| compound | space group | method | volume [Å³/atom] |
|---|---|---|---|
| IrInO4 | P21/c | GGA-PBEsol | 11.8 |
| InGaAsP | P1 | MACE-MPA-0 (machine-learned potential) | 26.4 |